DFT results

## K2BaSrI6 [C2/m]
r2SCAN meta-GGA results
effective mass of electrons: 0.78 m_e

## Al2WO6 [P-31m]
AM05 results
effective mass of electrons: 1.54 m_e

## AgZnVS3O [P1]
DFT (PBEsol) results
effective mass of electrons: 0.73 m_e

## AgMg2GaO4 [I-42m]
r2SCAN meta-GGA results
effective mass of electrons: 0.31 m_e

## MgSiO3 [R32]
r2SCAN meta-GGA results
effective mass of electrons: 0.40 m_e

## Mg5S3Se2 [Cm]
vdW-DF2 results
effective mass of electrons: 0.23 m_e

## Ca4N2HBr [R-3m]
TASK results
effective mass of electrons: 0.82 m_e

## In4HfO8 [C2/m]
r2SCAN+D3(BJ) results
effective mass of electrons: 0.29 m_e

## InGa4Sb5 [Imm2]
r2SCAN meta-GGA results
remark: doubtful: the gap is so narrow that the bands may be inverted
effective mass of electrons: 0.02 m_e

## SiTeS [I2_12_12_1]
DFT (PBEsol) results
effective mass of electrons: 0.40 m_e

## TiIrBi [F-43m]
HSE06 hybrid DFT results
effective mass of electrons: 0.27 m_e

## BeZnTe2 [P3m1]
GLLB-SC results
effective mass of electrons: 0.36 m_e

## BaYO2Cl [P4mm]
DFT (PBEsol) results
effective mass of electrons: 0.45 m_e

## CdHgZn2S4 [R3m]
rev-vdW-DF2 results
effective mass of electrons: 0.09 m_e

## NaLuTe2 [R-3m]
DFT (PBEsol) results
effective mass of electrons: 0.41 m_e

## Li4CuAsBrCl [Imm2]
DFT (PBEsol) results
effective mass of electrons: 0.59 m_e